First-principles data

α-cristobalite SiO2(101) with 4.9 single silanols per nm², reaction O-GaMe2* + AcOH → O-GaMe(OAc)* + CH4 (co-reactant's ligand exchange; following O-H* + GaMe3 → O-GaMe2* + CH4; the grafted Ga is bonded to one O and one OH of the surface), 1.63 nm² cell by transition-state theory on HSE06-D3(BJ)//r2SCAN+rVV10 with a CCSD(T) cluster correction (remark: r2SCAN+rVV10 missed its lab check on barriers) -> log10 of the rate constant of crossing the barrier in s⁻¹ (from the adsorbed state, 300 °C) 5.7, log10 of the rate constant of crossing the barrier in s⁻¹ (from the adsorbed state, 400 °C) 6.7
2H-MoTe$_{2}$:Nb (P63/mmc, [Nb] = 5.4×10²⁰ cm⁻³, 4.17% of Mo sites), layered bulk crystal, periodic neutral dopants, pristine r2SCAN+rVV10 cell, no SOC by HSE06 on r2SCAN+rVV10 geometries (remark: not checked against measurements) -> shift of the valence band edge on doping (aligned at the host's cores) 0.071 eV, spectral weight kept by the valence band edge 97 %, share of the valence band edge on Nb 3.0 %, shift of the conduction band edge on doping (aligned at the host's cores) 0.025 eV, spectral weight kept by the conduction band edge 98 %, share of the conduction band edge on Nb 1.0 %
GaN (P63mc) with Sn on 2.78% of the N sites (1.2×10²¹ cm⁻³), periodic array of neutral dopants, at the undoped r2SCAN lattice, no spin-orbit coupling by DFT (r2SCAN) (remark: not checked against measurements) -> calculated change in the band gap on doping (between the host-like band edges) 0.187 eV
Mo$_{3}$Al (space group Pm$\bar{3}$n), C interstitial, lowest-energy site, C coordinated by 4 Mo and 2 Al by DFT (r2SCAN) -> shortest C-Mo distance 1.88 Å, shortest C-Al distance 2.27 Å, distance of C from the nearest ideal Mo site 1.52 Å
amorphous In-Zn-O with In:Zn = 1:3, Zn atom (bonded to 4 O; 2.51 Å from the defect) at interstitial H (charge +1; as a hydroxyl; nearest metals Zn at 2.3 Å, Zn at 2.4 Å, Zn at 2.5 Å, Zn at 2.8 Å and In at 3.3 Å) by LAK on r2SCAN geometries (remark: such values missed their lab check; a learned potential made the glass; includes a lasting rearrangement of the glass) -> quadrupole coupling C_Q of ⁶⁷Zn 23.5 MHz
zincblende SiGe, vacancy-P pair (Va$_{Si}$–P$_{Ge}$), chemically ordered alloy, total spin moment of 2 μ_B in the -1 charge state and 1 μ_B in the -2 charge state by DD-r2SCAN (remark: the spin is unsure; such values missed their lab check) -> relaxation energy (charge -1, from the geometry of charge -2) 0.16 eV, Huang Rhys factor (charge -1, from the geometry of charge -2) 11, effective phonon energy (charge -1, along the -1/-2 configuration coordinate) 14 meV, relaxation energy (charge -2, from the geometry of charge -1) 0.15 eV, Huang Rhys factor (charge -2, from the geometry of charge -1) 11, effective phonon energy (charge -2, along the -1/-2 configuration coordinate) 14 meV
Ir_i in amorphous AlN, charge state q = 0, arithmetic mean over cells by PBEsol on r2SCAN geometries (remark: not checked against measurements; a learned potential made the glass; a lower path may be missing) -> barrier to migrate 10 Å from its lowest site 3.59 eV
2H-AlN, Mg-Mg pair (Mg$_{Al}$–Mg$_{Al}$), charge -1, spin 1/2, about Cs symmetry, nucleus: Al with 4 N at 1.86 to 1.89 Å, 1.86 Å from the atom with the most spin, mean of 2 alike by PBEsol on HSE06 geometries (remark: the isotropic part lacks core polarization) -> isotropic ²⁷Al hyperfine coupling a -18.5 MHz, axial ²⁷Al hyperfine coupling b (A∥ = a + 2b) 0.52 MHz